DFT results

Compound, Space group, System, Functional, Remark, Formation energy from the elements [eV per atom], measured
InAlSn4O2, P-6m2, -, SevenNet-0 (machine-learned potential), -, -0.47, -
In5P4As, I-4, -, WC, doubtful: it includes the strain energy of another functional's geometry, -0.22, -
AlLaMgO₄, I4mm, -, DFT (LDA), -, -2.85, -
CoIrRuW, Pmmm, -, LAK, -, -0.03, -
Li₂K₂GeSe₄, Fddd, -, DFT-PBE, -, -0.99, -
Sc2GeSiO7, Cm, -, r2SCAN+D3(BJ)-ATM, doubtful: it includes the strain energy of another functional's geometry, -3.13, -
GaHgTe₂, P6̄m2, -, PBE+D3(BJ), -, -0.02, -
CdSrAsCl, Pmm2, -, DFT-PBEsol, -, -1.06, -
beta-Ge3N4, P63/m, started as P63/m, DFT-PBEsol, -, -0.19, Ge3N4 (phase not stated): formation enthalpy = -15.1 kcal/mol (298 K)
Cd₃PSb, Cmme, -, RPBE, doubtful: it relaxed to a cell whose proportions differ from the given one's by over 8%, 0.10, -
Sn₄PbS₅, I4/mmm, -, DFT-PBEsol, -, -0.48, -
Hf₄CP₄, I4/mmm, -, DFT-PBE, doubtful: it includes the strain energy of another functional's geometry, -0.53, -